RPBE//r²SCAN+rVV10 run on (101)-oriented α-cristobalite SiO2 with 4.9 single surface silanol groups per square nanometer, etch step (*O)3Si(OH) + H3PO4(g) → (*O)2Si(OH)(OPO(OH)2) + *OH (H3PO4 breaking the Si-O back bond), 1.63 nm² cell (remark: not checked against measurements) finished: adsorption energy of the pre-reaction complex (negative if exothermic) = -0.62 eV, E(product) − E(separated reactants) = 1.15 eV, reaction energy E_rxn of product formation at the best site located, referenced to infinitely separated reactants = 0.08 eV